Simulation summary

We ran vdW-DF3-opt1 on B substituting for N in NbCrN [P4/nmm] (1 in 8) and found that its mean density of states in a window of roughly ±0.4 eV centred on EF is 0.415 states/eV per atom.
When the neutral Ta_Hf defect in HfTaB4 [P6/mmm, #191] (54-atom supercell) is calculated with r2SCAN+SOC, the mean density of states in a window of roughly ±0.4 eV centred on EF is 0.237 states/eV per atom.
We ran HISS on the In_Ge defect in MgLu2Ge2 [P4/mbm, #127] (1 out of 12) and found that its mean density of states in a window of roughly ±0.4 eV centred on EF is 0.233 states/eV per atom.
We ran HISS on Al substituting for Sn in Sr3In2Sn2 [Immm] (1 in 10) and found that its mean density of states in a window of roughly ±0.4 eV centred on EF is 0.252 states/eV per atom.